DFT results

Compound & Symmetry & Case & Functional & Remark & Result & experimental value \\
\hline
SrH$_{2}$S$_{2}$ & #164 & 2D sheet, number of layers: 2 & r2SCAN+D3(BJ) & - & ionization energy 5.46 eV & - \\
Pd$_{3}$Ag$_{2}$Al & #12 & - & HSE06 hybrid DFT & - & DOS within ~0.4 eV of E$_{F}$ 0.210 states/eV per atom & - \\
YScAuAg & - & film with its surfaces parallel to the (110) planes, thickness ≈ 10 Å, Zn substituted for the outermost Ag & r2SCAN meta-GGA & - & DOS within ~0.2 eV of E$_{F}$ 0.873 states/eV per atom & - \\
ordered In$_{0.5}$Ga$_{0.5}$Sn & #123 & zinc dopant on an indium site, substitution level 1/8 & HSE06 hybrid DFT & doubtful: the cells may differ in a second way, such as a distortion that only some of them made, so their differences needn't come from the stated change & substitutional energy 0.87 eV & - \\
Mg$_{3}$Nb$_{2}$O$_{8}$ & #12 & chlorine dopant on an oxygen site (next to 1 Nb), substitution level 1/16 & r2SCAN meta-GGA & - & cell spin magnetic moment 1 μ_B & - \\
MgTi2Rh3 & P4/mmm & neutral Rh vacancy (next to 4 Mg, 6 Rh and 4 Ti), 24-atom cell & SG4 & - & DOS within ~0.4 eV of E$_{F}$ 0.792 states/eV per atom & - \\
Cu3Au-type NbIr$_{3}$ & - & palladium dopant on an iridium site, substitution level 1/24 & r2SCAN meta-GGA & - & lattice constant a 3.905 Å; average distance from the dopant site to its 12 nearest neighbors 2.774 Å; atomic volume change ΔΩ/Ω$_{0}$ 0.095 % & - \\
SnGeSi$_{4}$ & #156 & neutral silicon-site vacancy (site 7 of 8), calculated in a cell of 36 atoms & BEEF-vdW & - & DOS within ~0.4 eV of E$_{F}$ 0.147 states/eV per atom & - \\
LaZr$_{2}$Sn & #63 & (0 0 1) facet, film 8.8 angstroms in thickness & r2SCAN meta-GGA & - & vacuum work function 3.32 eV & - \\
3C-carborundum & #216 & vanadium dopant on a silicon site, substitution level 1/27 & HSE06 hybrid DFT & doubtful & calculated width of the largest electronic gap close to E$_{F}$ 1.392 eV & undoped SiC (β (cubic, 3C), F-43m): band gap 2.3 eV \\
YCoSb$_{2}$ & #129 & - & r2SCAN meta-GGA & - & DOS within ~0.4 eV of E$_{F}$ 0.502 states/eV per atom; degree of spin polarisation around E$_{F}$ -15.89 %; max. atomic spin moment m$_{s}$ 1.164 μ_B & - \\
In5Ga2P4As3 & Cm & neutral As vacancy (site 3 of 3), 42-atom cell & revPBE0 & doubtful & calculated width of the largest electronic gap close to E$_{F}$ 0.270 eV; calculated energy gap between occupied and unoccupied states 0.000 eV; cell spin magnetic moment 0.500 μ_B; max. atomic spin moment m$_{s}$ 0.081 μ_B & - \\
CdZn$_{3}$S$_{3}$Se & #156 & neutral zinc on the cadmium site (next to 4 S), supercell size: 48 atoms, reference: pure elements & DFT-LDA & doubtful: it includes the strain energy of another functional's geometry & energy of formation -0.48 eV & - \\
MgYAlGe2 & P3m1 & - & DFT-LDA & doubtful: it includes the strain energy of another functional's geometry & E$_{form}$ -0.53 eV/atom & - \\
CaMgYZn & P4mm & (110) surface, 7.6 Å film & HSE06 hybrid DFT & - & calculated E$_{gap}$ 0.00 eV & - \\
Y3Ir & Pnma & (100) surface, 3.6 Å film & r2SCAN meta-GGA & - & mean nearest-neighbour distance 2.653 Å; geometric slab thickness excluding atomic radii 3.499 Å; shortest interatomic distance 2.493 Å & - \\